Computed values

At the r²SCAN with HSE06 band edges level, oxygen-site chlorine (ClO) in YBiO4 (P2/c, monoclinic) (Wyckoff position 4g (0.24, 0.06, 0.57), in equilibrium with the host's decomposition products) shows a formation energy in the +1 charge state with the Fermi level at the valence band maximum of 1.31 eV, a formation energy in the 0 charge state with the Fermi level at the valence band maximum of 3.46 eV and a formation energy in the -1 charge state with the Fermi level at the valence band maximum of 5.78 eV.
At the r²SCAN+rVV10 with HSE06 band edges level, vanadium-site silicon (Si_V) in beta-V2O5 (Wyckoff 2e, x = 0.2, y = 0.25, z = 0.4) shows an emission FWHM at 300 K for electron capture in charge state 0 of 0.66 eV.